Calculated properties

B3LYP-D4/C-PCM run on first intermediate (INT1) in the aqueous reaction of H₃PO₄ with Si(OH)₃-NHSiF₃ (silicon nitride cluster model, Si-N scission), 3 further explicit waters, etchant at 1 mol/L, associative path; at this point: adduct finished: Si-N distance (bond to the leaving group) = 1.742 Å
harmonic transition-state theory on rev-vdW-DF2 run on SiBr₄(ads) → SiBr₃(ads) + Br(ads) on HfSi(210) (Si termination, b < c < a setting) (remark: this method missed its lab check on barriers) finished: log10 of the forward rate constant in s⁻¹ (200 °C) = 11.7, log10 of the forward rate constant in s⁻¹ (300 °C) = 11.9, log10 of the forward rate constant in s⁻¹ (400 °C) = 12.0, log10 of the backward rate constant in s⁻¹ (300 °C, per site at unit coverages) = -10.0, log10 of the reaction probability per collision from the gas (300 °C) = 0.0
GGA-PBEsol run on Pca21-phase Hf₀.₅Zr₀.₅O₂ doped with 12.5% La and 6.25% Ce (cation-site basis) and containing 3.12% compensating O vacancies (O-site basis), zero stress, single Hf₁₃Zr₁₃La₄Ce₂O₆₂ SQS, single domain, axis 1 ∥ long axis, axis 3 ∥ P (fluorite reference) (remark: not checked against measurements; the polar phase is strongly distorted) finished: elastic constant C44 = 70 GPa, elastic constant C55 = 62 GPa, elastic constant C66 = 80 GPa
r2SCAN ΔSCF on HSE06 geometries run on amorphous SiO₂ on (001) β-Ga₂O₃, Ga atom (bonded to 5 O at 1.87 to 2.04 Å; 1.2 Å into the β-Ga2O3 from the interface) in a stack (remark: atoms' shifts narrowly missed their lab check; one small model of the interface) finished: core-level Ga 2p binding-energy shift (relative to the mean line inside the β-Ga2O3) = 0.49 eV
r2SCAN with semicore states run on amorphous InGaO_x (In/Ga = 3/1), Ga atom (bonded to 4 O at 1.83 to 1.88 Å), sample 4, generated by quenching, no defect introduced (remark: such values missed their lab check; a learned potential made the glass) finished: quadrupole coupling C_Q of ⁷¹Ga = 15.3 MHz
LDA run on Ce-substituted ZrO₂ with the tetragonal P42/nmc structure and an Ce cation fraction of 6.25%, on a (111) polar-phase template at +1% epitaxial strain, in its own energetically favored orientation, one Zr₃₀Ce₂O₆₄ quasirandom configuration (remark: not checked against measurements) finished: shortest edge of the pseudocubic cell = 5.070 Å, middle edge of the pseudocubic cell = 5.075 Å, longest edge of the pseudocubic cell = 5.166 Å
transition-state theory on RPBE//r2SCAN+rVV10 run on Si(001)-(2×1) with SB steps having rebonded edges and Cl passivation away from the reaction site, reaction H* + H* → H2(g) (recombinative desorption) at two neighbouring rebonded atoms at a step's foot (Si-H and Si-H), 4.73 nm² simulation cell (remark: r2SCAN+rVV10 missed its lab check on barriers) finished: log10 of the rate constant of crossing the barrier in s⁻¹ (400 °C) = -1.7, log10 of the rate constant of crossing the barrier in s⁻¹ (600 °C) = 2.0, log10 of the rate constant of crossing the barrier in s⁻¹ (800 °C) = 4.3, log10 of the rate constant of crossing the barrier in s⁻¹ (1000 °C) = 5.9
PBE0-D3(BJ)//ωB97X-D3(BJ) run on gas-phase dissociative ionization e⁻ + Ta(NtBu)Br → Ta(NtBu) + Br⁺ + 2 e⁻ (remark: not checked against measurements; includes a large, rough spin-orbit shift; a ground state's spin is unsure) finished: thermochemical threshold energy at 0 K = 15.74 eV